formula	space group	case	functional	remark	lowest Γ-point phonon frequency excluding acoustic modes (imaginary reported as negative) [cm⁻¹]
orthorhombic ordered Sn0.5Si0.25Ge0.25Te2	Pmmm	-	MACE-MPA-0 (machine-learned potential)	doubtful: it relaxed to a cell whose proportions differ from the given one's by over 8%	-83.11
trigonal ordered Hg0.5Zn0.5S	P3m1	-	Stillinger-Weber (force field)	-	74.47
tetragonal Ru2MoNb	P4/mmm	+1.5% biaxial strain in the (100) plane, other dimensions held	PET-OMAD-S (machine-learned potential)	-	85.20
tetragonal ordered CsSnCl1.5Br1.5	P-4m2	-	PET-OMAD-S (machine-learned potential)	-	-54.88
tetragonal GeCO4	P4/nbm	-	MACE-MPA-0 (machine-learned potential)	-	55.48
monoclinic Tl3AsSe2S	Cm	-0.8% uniaxial strain along [001]	PBE	-	23.48
cubic NiPtSi	F-43m	-	LDA	-	193.4
trigonal SiAl2	P-3m1	on the lattice of GaAl2	PBE	-	68.12